r2SCAN+rVV10 run on adsorbate-free Pd(111), Cl atom (bonded to 3 Pd of the surface) of the adsorbed product of the step WCl5 → WCl4* + Cl*, coverage = 0.95/nm2 (remark: the product may have lower forms) finished: distance from adsorbate Cl to the bonded surface Pd atom = 2.44 Å, height above the topmost non-hydrogen atom of the adsorbate-free surface = 1.8 Å